Simulation summary

gas-phase dissociation MoCp2H⁺ → MoCp2 + H⁺ by ωB97M-V//ωB97X-D3(BJ) (remark: not checked against measurements) => fragmentation energy at 0 K 10.04 eV
gas-phase dissociation TaCl4(NHtBu)⁺ → TaCl4 + NHtBu⁺ (rearranged) by ωB97M-V//ωB97X-D3(BJ) (remark: not checked against measurements; the ion is at best metastable) => fragmentation energy at 0 K -0.39 eV
gas-phase dissociation SiH3(StBu)⁻ → SiH2(StBu)⁻ + H by ωB97M-V//ωB97X-D3(BJ) (remark: not checked against measurements; the ion is at best metastable) => fragmentation energy at 0 K 1.42 eV
the gas-phase dissociation MnCp(OH)⁻ → MnCp⁻ + OH by ωB97M-V//ωB97X-D3(BJ) (remark: not checked against measurements) => fragmentation energy at 0 K 3.88 eV
gas-phase dissociation VCp2⁺ → VCp + Cp⁺ by ωB97M-V//ωB97X-D3(BJ) (remark: not checked against measurements) => fragmentation energy at 0 K 6.74 eV
gas-phase dissociation MoCp(allyl)⁺ → MoCp + allyl⁺ by ωB97M-V//ωB97X-D3(BJ) (remark: not checked against measurements; a ground state's spin is unsure) => fragmentation energy at 0 K 5.73 eV
the gas-phase dissociation ZnEt(SiMe3)⁻ → ZnEt + SiMe3⁻ by ωB97M-V//ωB97X-D3(BJ) (remark: not checked against measurements; the ion is at best metastable) => fragmentation energy at 0 K 1.74 eV
gas-phase reaction TiF2Cl⁻ → TiFCl⁻ + F by ωB97M-V//ωB97X-D3(BJ) (remark: not checked against measurements; a ground state's spin is unsure) => fragmentation energy at 0 K 6.40 eV